First-principles data

formula	system	theory	remark	rising-edge energy at 0.25 Mb in the O K-edge absorption spectrum [eV]	centre of gravity of the oxygen K-edge X-ray absorption spectrum over 528–548 eV [eV]	oxygen K-edge absorption peak energy (1st of 2 peaks) [eV]	energy position of oxygen K-edge XANES peak 2 of 2 [eV]
amorphous InGaZnO4	O atom (neighbours Ga at 1.82 Å (which has 4 O), Ga at 1.86 Å (4 O), In at 2.06 Å (6 O)), defect-free, quenched sample 3, 1 eV broadening, energy scale calibrated to ZnO's measured peak	r2SCAN with a full core hole	such values missed their lab check; a learned potential made the glass	532.52	539.01	537.9	545.9